DFT results

- orthorhombic CaTiN2(100) in Pmmn, 7.2 Å film: LDA E_vac − E_VBM 3.96 eV
- orthorhombic ordered K0.5Li0.5CuBr2(001) in I222, 4.2 Å film: HSE06 E_vac − E_VBM 6.46 eV